a-InGaZnO$_4$ model prepared by cooling at 3 K/ps, O atom (bonded to 2 Ga and 1 Zn; 2.96 Å from the defect) at interstitial H (charge -1; as H on metal; nearest metals Zn at 1.6 Å, In at 1.8 Å, In at 3.4 Å, In at 3.4 Å and Zn at 3.4 Å); LAK on r²SCAN geometries (remark: such values missed their lab check; a learned potential made the glass; usually not the lowest form at this charge; includes a lasting rearrangement of the glass); ¹⁷O quadrupole coupling constant (C_Q): -3.37 MHz